Task: estimate the DFT (r2SCAN) result for the (211) facet of Li₂MgSiTe₄ [I4̄].
Answer: E_surf 0.40 J m⁻²

Task: estimate the r2SCAN+rVV10 result for Mg2Ti6Zn [Fmmm].
Answer: net magnetic moment μ 0.00 μB per atom